DFT results

Calculations on the Mg_Si-H_i associate in quartz (SiO2) (P3221) (net magnetization 0 μB (q = +1), 1 μB (q = 0), metastable geometry for q = +1) with HSE06 hybrid DFT (remark: it has rearranged away from the named sites; a lower electronic state was found; such energies were too low in their lab check) yield a vertical emission energy for recombination of a conduction band electron with the defect in charge state +1 of 1.32 eV and a vertical photoionization energy for hole emission from charge state +1 of 6.50 eV.